lithium thulium copper oxide Li₂TmCuO₄ [C2/m]; DFT-r2SCAN; E_form -2.20 eV atom⁻¹
PaNiGa₂ intermetallic [Cmcm]; DFT-r2SCAN; E_form -0.43 eV atom⁻¹
Dy4O3Cl6 [P-31m]; r2SCAN+rVV10; E_form -3.27 eV atom⁻¹
Li₄Pb₇ intermetallic [Immm]; r2SCAN+rVV10; E_form -0.19 eV atom⁻¹
As₄Ge₃Re₃ [Im3̄m]; DFT-r2SCAN; E_form 0.00 eV atom⁻¹
As₂BiO₈Sb [Pm]; DFT-r2SCAN; E_form -1.39 eV atom⁻¹
RaPt2O4 [I41/a]; DFT-r2SCAN; E_form -1.34 eV atom⁻¹
PbMoO4 [Pmn21]; DFT-r2SCAN; E_form -1.91 eV atom⁻¹; vs observed: PbMoO4 (wulfenite, I41/a): formation enthalpy -1051.9 kJ/mol (298.15 K)
BaCuAu intermetallic [P6₃/mmc]; DFT-r2SCAN; E_form -0.47 eV atom⁻¹
Na₂HgPb intermetallic [F4̄3m]; DFT (LDA); E_form -0.24 eV atom⁻¹
Br₂FPd [Immm]; r2SCAN+rVV10; E_form -0.66 eV atom⁻¹
praseodymium rhodium iridium boride PrRh₂IrB₂ [Cccm]; r2SCAN+rVV10; E_form -0.71 eV atom⁻¹